Calculated properties

Sc2YLaO6 (#146), neutral Sc monovacancy (VSc) (site 1 of 2), 30-atom host supercell
functional: revPBE
net spin moment of the cell: 3 μB
largest spin moment on one atom: 0.534 μB

AlGaB4N6 (#156), Si substitutional on B (SiB) (site 3 of 4), dopant: Si, 6.25%
functional: AM05
remark: doubtful
net spin moment of the cell: 0.440 μB
largest spin moment on one atom: 0.066 μB

ordered Cd0.5Zn0.5Te (#115), Ga substitutional on Cd (GaCd), 1-in-8 replacement
functional: DFT-PBEsol
remark: doubtful
net spin moment of the cell: 0.383 μB
largest spin moment on one atom: 0.084 μB

BPS4 (#82), Ge substitutional on B (GeB), 1-in-5 replacement
functional: PBEsol+D3(BJ)
net spin moment of the cell: 1 μB
largest spin moment on one atom: 0.143 μB